| crystal | space group | method | largest sphere-integrated Ni moment magnitude [μ_B] |
|---|---|---|---|
| NiGa2O4 (nickel gallate) | R3m | HSE06 | 1.69 |
| Ni(NO3)2 (nickel nitrate) | R-3 | HSE06 | 1.75 |